First-principles data

the dissociation of adsorbed HCOOH into CHOH* and O* on Ru(10-15) carrying 0.6 p-cymene per nm² (1.69 nm² cell, cymene: p-cymene) was studied in rev-vdW-DF2 (remark: this method missed its lab check on clean surfaces' barriers; an adsorbed state may be short-lived; the barrier may be far too high, as the path may not begin at the reactant's lowest pose; the search may have missed a lower arrangement of the layer), where its Ea from the adsorbed reactant equals 0.88 eV.